Calculated properties

ωB97M-V/SMD//B3LYP-D4 with no outer waters run on aqueous [Ba(OH)2(H2O)6], distorted square antiprismatic, singlet finished: intrinsic atomic orbital charge on Ba = 1.85 e, mean intrinsic atomic orbital charge per hydroxide ligand = -0.72 e, mean intrinsic atomic orbital charge per water ligand = -0.07 e, intrinsic atomic orbital charge on the most positive H = 0.425 e